Simulation summary

compound & symmetry & theory & remark & frequency of the most unstable phonon mode [1/cm] & max. phonon frequency [1/cm] \\
\hline
BaGaGe & P63/mmc & r²SCAN & has imaginary modes & -16 & 237 \\